Simulation summary

Within HSE06+D3, H2 N1 S1 Sb1 (space group Immm, #71) is found to have a V/N of 14 Å³ per atom. Pd5 Se4 Te2 Tl2 (space group C2/m, #12) was studied in r2SCAN, where its calculated band-gap energy equals 0.0 eV. Within r2SCAN, Ge1 I2 Y2 (space group R-3m, #166) (temperature: 600, doping: 20) is found to have a transport effective mass of electrons for n = 10²⁰ cm⁻³ at 600 K of 0.42 mₑ, a Fermi surface complexity factor at 600 K for an electron concentration of 10²⁰ cm⁻³ of 6.5, an n-type PF_max (best axis, 600 K, τ = 10 fs) of 66.4 μW/(cm K²), a conductivity effective mass at a hole concentration of 10²⁰ cm⁻³ and 600 K of 1.03 mₑ, a p-type Fermi surface complexity factor N_v*K* at 10²⁰ cm⁻³ and 600 K of 0.9 and a maximum p-type power factor along the best axis at 600 K (τ = 10 fs) of 24.1 μW/(cm K²). the La-Ir-Al compound LaIr2Al (space group R-3m, #166) was studied in r2SCAN, where its formation energy per atom equals -0.9 eV atom⁻¹.